Calculated properties

| formula | system | theory | remark | result |
|---|---|---|---|---|
| reaction Ti(Cp)* → Ti(cyclo[CCHCHCHCH])* + H* on Si/Ti-terminated C54-TiSi2(131) (axes a < b < c) | - | optB88-vdW//rev-vdW-DF2 | this method puts whole depositions too far uphill | reaction energy at infinite separation of the adsorbed species 0.41 eV |
| the reaction Al(acac)(CH3)* → Al(acac)* + CH3* on Cu(111) | acac: acetylacetonate | rev-vdW-DF2 | this method puts whole depositions too far uphill | reaction energy at infinite separation of the adsorbed species 0.80 eV |
| scission of surface-bound CCHCHCCHCC into surface-bound CCHCHC and CHCC on Mo(110) | - | r2SCAN+rVV10//rev-vdW-DF2 | not checked against measurements | reaction energy at infinite separation of the adsorbed species -0.20 eV |
| decomposition of adsorbed SiClI to adsorbed SiI and adsorbed Cl on the silicon-terminated (101̄1) face of hexagonal MoSi₂ | - | rev-vdW-DF2 | not checked against measurements; the surface itself rearranges | reaction energy at infinite separation of the adsorbed species -0.42 eV |
| pristine Co(0001) | reaction Ru(EtCp)2 → C14H17Ru* + H* (by C-H scission; Ru(EtCp)2 = bis(ethylcyclopentadienyl)ruthenium), supercell area of 0.84 nm² | RPBE//r2SCAN+rVV10 | not checked against measurements | reaction energy from the separated reactants to the adsorbed products 1.65 eV |
| bare TiN(100) | reaction HfCl4 → HfCl3* + Cl* at a full inhibitor layer of bis(dimethylamino)dimethylsilane (bound by SiMe2(NMe2)2 → SiC4H12N* + C2H6N*; 1.1 per nm²), 1.78 nm² cell | optB88-vdW//r2SCAN+rVV10 | not checked against measurements; includes a rearrangement of the surface; its electronic state is in doubt; other bonds change too | reaction energy from the separated reactants to the adsorbed products -2.35 eV |
| amorphous HfO2 with 6.7 OH per nm² | reaction O-H* + Ru(tmm)(CO)3 → O-Ru(CO)3(tmm·H)* (Ru(tmm)(CO)3 = tricarbonyl(trimethylenemethane)ruthenium) at a full inhibitor layer of butylphosphonic acid (bound by BuPO3H2 + OH* → PC4H10O3* + H2O; 3.3 per nm²), 1.19 nm² cell | r2SCAN+rVV10 | not checked against measurements; one patch of a glass that a learned potential made | reaction energy from the separated reactants to the adsorbed products 0.54 eV |
| cyclo[C(CHCH)CHCHCHCHCH]* → cyclo[C(CHC)CHCHCHCHCH]* + H* on Ru(101̄1) | - | optB88-vdW//rev-vdW-DF2 | not checked against measurements | reaction energy at infinite separation of the adsorbed species -0.27 eV |